Q: What does r2SCAN give for tetragonal TiNbWAl in P4mm?
A: The calculated band gap is 0.00 eV.

Task: estimate the r2SCAN result for tetragonal RhGa$_{4}$Al in I4/mcm.
Answer: formation energy -0.37 eV/atom

Q: What does LDA give for the (100) surface of V5GaAl2 in I4/mmm (3.7 Å film)?
A: The work function is 4.56 eV.

Measurements on bulk Zr2Si (tetragonal, I4/mcm) find a band gap of 0 eV (metallic, no gap).
Q: What does r2SCAN give for tetragonal Zr$_{2}$Si(100) in I4/mmm (slab thickness = 5.8 Å)?
A: The calculated band gap is 0.00 eV.

Q: What does r2SCAN+D3(BJ)-ATM give for tetragonal K$_{2}$CdGeO$_{4}$(100) in I-4 (slab thickness = 5.9 Å)?
A: The calculated band gap is 2.71 eV.

Q: What does HSE06 give for antimony substituting for tellurium (next to 1 Ag and 2 In) in tetragonal AgIn$_{4}$AlTe$_{8}$ in P-42m (1/16 substitution) (remark: doubtful: a missing or small moment may come from starting with too little spin, or none)?
A: The calculated widest gap near the Fermi level is 0.466 eV, the calculated gap between filled and empty levels is 0.000 eV, the net spin moment of the cell is 0.000 μB and the largest spin moment on one atom is 0.000 μB.

Task: estimate the HSE06 result for a neutral germanium vacancy in trigonal Mn$_{4}$FeGe$_{3}$ in P-31m (32-atom supercell).
Answer: density of states within about 0.4 eV of the Fermi level 0.305 states/eV per atom, spin polarisation near the Fermi level -23.45 %, net spin moment of the cell 67.98 μB and largest spin moment on one atom 4.073 μB

Task: estimate the HSE06 result for a nanosheet of Ge$_{9}$S$_{9}$AsSe$_{8}$ (near pair) (remark: doubtful: it includes the strain energy of another functional's geometry).
Answer: interaction energy of the pair (negative for attraction) -2.428 eV